{"formula": "monoclinic HfO2", "sg": "P21/c", "case": "F on O's site next to Mg on Hf's site, charge -1, on the O site with 3 Hf at 2.04 to 2.14 Å, atom: Hf with 6 O at 2.03 to 2.22 Å and 1 F at 2.13 Å, 2.1 Å from the defect", "xc": "r²SCAN", "net Bader charge on Hf in the ground state [e]": 2.65, "Hf Bader charge variation ΔQ with respect to the perfect lattice [e]": 0.00}